At the rev-vdW-DF2 level, GeS$_4$Sb$_4$SnTe$_4$ (Cm) shows an enthalpy of mixing ΔH$_{mix}$ from the Cm end members SnGeSb$_4$Te$_8$ and SnGeSb$_4$S$_8$ of 23.72 meV/atom.

At the SevenNet-0 (machine-learned potential) level, GeS$_3$Sb$_4$SnTe$_5$ (Cm) (remark: doubtful: it includes the strain energy of another functional's geometry) shows an enthalpy of mixing ΔH$_{mix}$ from the Cm end members SnGeSb$_4$Te$_8$ and SnGeSb$_4$S$_8$ of 18.17 meV/atom.